Calculated properties

## reaction SiH3CH3* → CH3* + SiH3* on Si-terminated MnP-type RhSi(011) (axes b < a < c) precovered with 4.4 CH2CHCH2 per nm², 1.58 nm² surface supercell
optB88-vdW//rev-vdW-DF2 results
remark: the same calculation in rev-vdW-DF2 missed its lab check on clean surfaces' barriers; the barrier may be too high, as the path starts above the reactants' lowest state; the layer rearranges into a higher form than its reference, and a lower one may exist
E_TS − E_IS, with the adsorbed reactant as initial state: 4.54 eV
apparent activation energy relative to the gas-phase reactant: 4.13 eV

## bond-breaking step HCOOH* → HCO* + OH* on Mo(321) with a pre-adsorbed PhEt layer of 1.2 nm⁻², 1.67 nm² cell, PhEt: ethylbenzene
r2SCAN+rVV10//rev-vdW-DF2 results
remark: the same calculation in rev-vdW-DF2 missed its lab check on clean surfaces' barriers
E_TS − E_IS, with the adsorbed reactant as initial state: 0.31 eV
reverse reaction barrier with respect to separately adsorbed products: 2.14 eV

## reaction Rh(hfac)(CO)₂* → Rh(CF₃C(O)CC(CF₃)O)(CO)₂* + H* on Rh(211) precovered with 4.5 Si per nm², 1.78 nm² cell, hfac: hexafluoroacetylacetonate
optB88-vdW//rev-vdW-DF2 results
remark: the same calculation in rev-vdW-DF2 missed its lab check on clean surfaces' barriers
E_TS − E_IS, with the adsorbed reactant as initial state: 0.99 eV
apparent activation energy relative to the gas-phase reactant: -2.34 eV

## reaction Ru(acac)2(CO)₂* → Ru(acac)(CO)₂* + acac* on Ru(0001) precovered with 13.2 Al per nm², 1.59 nm² cell, acac: acetylacetonate
r2SCAN+rVV10//rev-vdW-DF2 results
remark: the same calculation in rev-vdW-DF2 missed its lab check on clean surfaces' barriers; the surface itself rearranges; the search may have missed a lower arrangement of the layer
E_TS − E_IS, with the adsorbed reactant as initial state: 1.13 eV
apparent activation energy relative to the gas-phase reactant: -3.05 eV

## CFO* → CO* + F* on Ir(100)
r2SCAN+rVV10//rev-vdW-DF2 results
remark: the same calculation in rev-vdW-DF2 missed its lab check
E_TS − E_IS, with the adsorbed reactant as initial state: 0.49 eV

## decomposition of adsorbed SiCl₂CH₃ to adsorbed CH₃ and adsorbed SiCl₂ on Co/Si-terminated CoSi₂(110)
rev-vdW-DF2 results
remark: this method missed its lab check
E_TS − E_IS, with the adsorbed reactant as initial state: 0.99 eV

## surface step Al(C₂H₅)₂Cl* → Al(C₂H₅)Cl* + C₂H₅* on aluminum/copper-terminated θ-CuAl₂(101)
rev-vdW-DF2 results
remark: this method missed its lab check; the saddle is mainly another motion than the bond's breaking
E_TS − E_IS, with the adsorbed reactant as initial state: 0.42 eV
apparent activation energy relative to the gas-phase reactant: -1.03 eV

## reaction Al(CH2CHCH2)(N(CH3)2)2* → Al(N(CH3)2)2* + CH2CHCH2* on Al-terminated Ni2Al3(10-11)
rev-vdW-DF2 results
remark: this method missed its lab check; the barrier may be too low, as DFT didn't follow the whole path; the barrier may be far too high, as the path may not begin at the reactant's lowest pose
E_TS − E_IS, with the adsorbed reactant as initial state: 0.64 eV
apparent activation energy relative to the gas-phase reactant: -2.79 eV

## surface reaction Al(Me-amd)Cl(ads) → AlCl(ads) + Me-amd(ads) on RuAl(110) with mixed Al/Ru termination, Me-amd: N,N'-dimethylacetamidinate
RPBE//rev-vdW-DF2 results
E_TS − E_IS, with the adsorbed reactant as initial state: 0.51 eV

## reaction AlH3(N(CH3)3)* → AlH3* + N(CH3)3* on Al-terminated Al3Ta(110) precovered with 15.1 F per nm², 1.4 nm² surface supercell
optB88-vdW//rev-vdW-DF2 results
remark: the same calculation in rev-vdW-DF2 missed its lab check on clean surfaces' barriers; the surface itself rearranges; the layer rearranges into a lower form than its reference; an adsorbed state may be short-lived; the layer has a lower arrangement that the search missed; counts from the reactant's rearranged layer; the top may be too high, as its layer is in a higher form than the reactant's; the search may have missed a lower arrangement of the layer; may include a further rebuilding of the surface; only an estimate, as no saddle converged
E_TS − E_IS, with the adsorbed reactant as initial state: 0.68 eV

## the reaction Ni(PF3)3* → Ni(PF3)2* + PF3* on Al-terminated NiAl(100)
rev-vdW-DF2 results
remark: this method missed its lab check; only an estimate, as no saddle converged
E_TS − E_IS, with the adsorbed reactant as initial state: 0.68 eV

## elementary step cyclo[CH(SiI₂)CHCHCHCH]_ads → Cp_ads + SiI₂_ads at the silicon-terminated Mo₅Si₃(110) surface
optB88-vdW//rev-vdW-DF2 results
remark: the same calculation in rev-vdW-DF2 missed its lab check
E_TS − E_IS, with the adsorbed reactant as initial state: 0.89 eV